We ran r²SCAN on tetragonal Ca₂NiN₂ (space group I4/mmm) and found that its formation energy is -0.85 eV per atom.
When rhombohedral GaVO₃ (space group R3c) is calculated with HSE06 fit to orders, Monte Carlo, the Curie temperature by the fit to orders in HSE06 is 28 K.
We ran r2SCAN+rVV10 on monoclinic CuHgPCl (space group C2/m) and found that its formation energy is -0.34 eV per atom.
We ran r²SCAN on cubic Mg₂RuIn₂ (space group Pn3̄m) and found that its net magnetic moment is 0.00 μB per atom.
When orthorhombic Mg₃Mn₂N₄ (space group Pmmn) is calculated with HSE, the density is 4.22 g/cm³.
We ran r2SCAN+U on rhombohedral Sc₃VO₆ (space group R3̄) (remark: the magnetic order is undecided) and found that its net magnetic moment is 0.20 μB per atom.
When orthorhombic HfNbSi₂ (space group Pmmn) is calculated with r²SCAN, the volume is 16.1 Å³ per atom.
We ran r2SCAN+U on monoclinic Cr₂GeO₅ (space group C2/c) and found that its largest atomic moment is 2.33 μB, its magnetisation is 0.00 T and its lead of parallel spins over the best other order is -44 meV per magnetic atom.
When monoclinic MnRhO₂(SeO₃) (space group P2₁/c) is calculated with r2SCAN+U+rVV10 (remark: the magnetic order is undecided), the net magnetic moment is 0.54 μB per atom.
When Bi2IrO5 (space group C2/m) is calculated with r2SCAN+rVV10, the volume is 13.6 Å³ per atom.
When the (112̄0) facet of rhombohedral sulfur (S) (space group R3̄) is calculated with r2SCAN+D4, the surface energy is 0.15 J/m².
We ran r2SCAN+U+rVV10 on VSbO4Se (space group P1) and found that its formation energy is -1.74 eV per atom.
When trigonal Li₄TaV₂Mo₅N₁₂ (space group P321) is calculated with GGA-PBEsol, the largest atomic moment is 0.54 μB, the magnetisation is 0.06 T, the size of the spin polarisation at Fermi level is 94 % and the lead of parallel spins over the best other order is 13 meV per magnetic atom.
We ran r2SCAN+U on triclinic Ni₃NbO₆ (space group P1̄) and found that its theoretical least direct gap is 0.79 eV.
When Sr2NiRhO6 (space group Fm-3m) is calculated with r2SCAN+U, the formation energy is -1.90 eV per atom.
We ran HSE on orthorhombic CdAlSiAs₃ (space group C222₁) and found that its theoretical least direct gap is 1.82 eV, its density is 4.61 g/cm³ and its energy above competing phases is 17 meV/atom.